First-principles data

r2SCAN+rVV10 predicts that N2O adsorbed on bare TiN(100) (coverage 0.86 per nm², reacted: split into N2 (on Ti) and O (on Ti), 1 N-O bond opened) (remark: this method missed its lab check; other products may be lower) has a reactive adsorption energy from the gas (negative if exothermic) of -4.28 eV.
DFT-HSE06 gives wurtzite Al0.67Sc0.33N with Y on 8.33% of the cation sites (stress-free, one quasi-random Al28Sc16Y4N48 cell, single domain) (remark: not checked against measurements) an elastic stiffness constant C11 of 281 GPa, an elastic stiffness constant C12 of 147 GPa, an elastic stiffness constant C13 of 132 GPa, an elastic stiffness constant C33 of 193 GPa and an elastic stiffness constant C44 of 98 GPa.
HSE06 ΔSCF on r2SCAN+rVV10 geometries predicts that a C atom (in C2H5; bonded to 3 H and C) of reacted AlEt3 (split into C4H10Al (on O) and C2H5 (on Ga)) on bare amorphous InGaZnO4 substrate (adsorbate coverage of 0.86 per nm²) (remark: its lab check passed, but had no case like this; one small patch, and a learned potential made the glass; other products may be lower) has a C 1s core-level binding energy (CLBE, from the surface's pre-adsorption vacuum level, aligned to one measured peak) of 290.67 eV.
DFT-r2SCAN predicts that an O atom (bonded to 3 In and 1 Ga; to 2 In and 1 Ga without the defect; 3.92 Å from the defect) at an O vacancy (charge +2; the missing O was bonded to 2 In and 1 Ga; nearest metals In at 2.1 Å, In at 2.4 Å, Ga at 2.6 Å, Ga at 3.6 Å and In at 3.7 Å) in amorphous In-Ga oxide (In:Ga = 1:1) (remark: not checked against measurements; a learned potential made the glass; includes a lasting rearrangement of the glass; without the cell's charged background, about 0.2 eV higher per unit of positive charge; with the core hole its sign may differ) has a ΔEB(O 1s, initial state) with respect to the pristine-film O average of -0.35 eV and an initial-state contribution to the O 1s binding energy shift, referenced to the same atom with no defect present of -0.06 eV.
B2GP-PLYP-D3(BJ)//ωB97X-D3(BJ) predicts that the gas-phase ion-pair formation e⁻ + Ir(C5Me5)(CO)2 → Ir(C5Me5)(CO)⁻ + CO⁺ + e⁻ (remark: not checked against measurements) has a thermochemical reaction threshold ΔE(0 K) of 15.66 eV.
ωB97M-V/SMD//B3LYP-D4 with no outer waters gives [In(SO3)(H2O)5]⁺ in aqueous solution (pentagonal bipyramidal, singlet, ligand bound by 2 O; ligand, in any protonation state: sulfite) an E(HOMO) of -9.420 eV, a LUMO eigenvalue (state may have diffuse character) of 0.096 eV, a continuum solvation energy of -504.5 kJ/mol and an electric dipole moment with respect to the center of mass of 23.28 D.
transition-state theory on optB88-vdW//r2SCAN+rVV10 gives the reaction Si(nPr)Cl3 → SiC3H7Cl* + Cl* + Cl* (in which further bonds part too; Si(nPr)Cl3 = trichloro(propyl)silane) on bare (0001) face of ruthenium (at a gas pressure of 10 Pa, in a 1.01 nm² simulation cell) (remark: r2SCAN+rVV10 missed its lab check on sticking probabilities; other bonds change too) a log10(r_net / s⁻¹) per site at 150 °C, competing reactions neglected of 3.8, a log10(r_net / s⁻¹) per site at 250 °C, competing reactions neglected of 3.0, a log10(r_net / s⁻¹) per site at 350 °C, competing reactions neglected of 2.3 and a log10(r_net / s⁻¹) per site at 450 °C, competing reactions neglected of 1.9.
DFT-HSE06 gives CaZnSi (space group P63/mmc) (r2SCAN structure) (remark: its Fermi surface is small, so slight doping could change this greatly) a ballistic conductance per unit area across the (0001) plane of 0.0405 ×10¹⁵ S/m², a ballistic conductance per unit area across the (10-10) plane of 0.0409 ×10¹⁵ S/m², a ballistic conductance per unit area across the (11-20) plane of 0.0410 ×10¹⁵ S/m² and a ballistic conductance per unit area across the (10-11) plane of 0.0416 ×10¹⁵ S/m².
detailed balance with unit sticking on rev-vdW-DF2 gives SiCl3N(CH3)2(ads) on Si-terminated TiSi2(111), C54 phase (remark: this method missed its lab check on binding energies) a log10 of the thermal desorption rate constant k_des in s⁻¹ at 200 °C of 11.2, a log10 of the thermal desorption rate constant k_des in s⁻¹ at 300 °C of 12.2 and a log10 of the thermal desorption rate constant k_des in s⁻¹ at 400 °C of 12.9.
a mean-field microkinetic model on optB88-vdW//rev-vdW-DF2 (worse than guessing on published processes) predicts that thermal ALD of TaSi2 on Si-terminated TaSi2(10-12) using Ta(CH3)3Cl2 and then SiH3CH3 (doses: 10 Pa for 2 s then 100 Pa for 10 s, with 5 s purges) (remark: this model missed its lab check; the model has no sink for the precursor's carbon, so any that stays limits growth; saturation is unsure, as dense layers rebuild the surface; no growth of TaSi2, with solid TaC favoured; that may be false, as this functional puts deposition too far uphill) has a net growth per cycle (GPC) of Si at 100 °C of 0.00 atoms/nm² and a net growth per cycle (GPC) of Ta at 100 °C of 0.00 atoms/nm².
ωB97M-V//ωB97X-D3(BJ) gives the gas-phase dissociative ionization e⁻ + nPrSH → nPr + SH⁺ + 2 e⁻ (parent molecule: 1-propanethiol) (remark: not checked against measurements) a thermochemical reaction threshold ΔE(0 K) of 13.54 eV.
HSE06 (partly with r2SCAN force constants) + T-matrix and Boltzmann transport gives Ga-site Mg in GaSb (gallium antimonide) (charge -1, defect conc. 1E20 cm-3, w/o free-carrier scattering) (remark: the same calculation in r2SCAN missed its lab check on dopants that give free carriers; the defect's scattering is probably a little low) an average inverse relaxation time for phonon-defect scattering at 0.5 THz (force-constant change ΔK only) of 0.062 ns⁻¹, an average inverse relaxation time for phonon-defect scattering at 1 THz (force-constant change ΔK only) of 1.7 ns⁻¹, an average inverse relaxation time for phonon-defect scattering at 1.5 THz (force-constant change ΔK only) of 55 ns⁻¹, an average inverse relaxation time for phonon-defect scattering at 2 THz (force-constant change ΔK only) of 41 ns⁻¹ and an average inverse relaxation time for phonon-defect scattering at 3 THz (force-constant change ΔK only) of 3.8 ns⁻¹.
optB88-vdW//rev-vdW-DF2 predicts that the reaction Co(tmeda)Cl2* + Si* → Co(tmeda)Cl* + SiCl* on Si-terminated CoSi2(111) (tmeda: tetramethylethylenediamine) (remark: the same calculation in rev-vdW-DF2 missed its lab check; only an estimate, as no saddle converged) has a reaction barrier referenced to the separately adsorbed reactants of 0.23 eV.
rev-vdW-DF2//r2SCAN+rVV10 predicts that the etch step (*NH)SiF3 + HF(g) + H2O(g) → *NH2 + H2O(g) + SiF4(g) (HF breaking the last Si-N back bond, with H2O as the proton's relay) on α-cristobalite SiO2(101) with 4.9 single silanols per nm² (1.63 nm² cell) (remark: r2SCAN+rVV10 missed its lab check on barriers; a lower path may exist) has an E(TS) − E(adsorbed reactants) of 0.80 eV, a TS energy relative to isolated reactants of -0.47 eV, a reverse activation energy from an intermediate of 0.95 eV and an overall energy barrier (largest increase from any state to a subsequent one, including desorption) of 0.80 eV.
DFT-r2SCAN gives an In atom (with a share of the trapped electrons; neighbours O at 2.05, 2.13, 2.23 and 2.33 Å; nearest metal In at 2.72 Å; 5.37 Å from the defect) at interstitial H (charge -1; as a hydroxyl; nearest metals Zn at 2.5 Å, Zn at 2.6 Å, Ga at 2.7 Å, In at 2.8 Å and Ga at 3.0 Å) in amorphous mixed oxide of indium, gallium and zinc in the atomic proportions 2:1:1 (remark: such values missed their lab check, which had only other elements; a learned potential made the glass; the structure isn't a minimum in HSE06; metals trap two of the electrons, and in HSE06 such forms are almost never as stable as charge +1; includes a lasting rearrangement of the glass) a C_Q(¹¹⁵In) of -209 MHz and a quadrupolar asymmetry of 0.67.
scalar-relativistic r2SCAN gives a free pair of neutral magnesium and zirconium atoms (lowest-energy state found, with respect to the isolated atoms) (remark: not checked against measurements) an E_int at R = 0.5 Å of 986.9 eV, an E_int at R = 0.6 Å of 550.8 eV, an E_int at R = 0.7 Å of 326.1 eV and an E_int at R = 0.8 Å of 207.9 eV.